Calculated properties

crystal  symmetry  functional  mean atomic volume [Å³/atom]
Fe3W(PO4)6  R3  r²SCAN+U  13
chromium titanium nitride (CrTiN)  P4/nmm  r²SCAN  11
Pd-Ag-Zn compound Pd6Ag5Zn  Cmmm  r²SCAN  16
Au-In compound AuIn7  Fm-3m  r²SCAN  25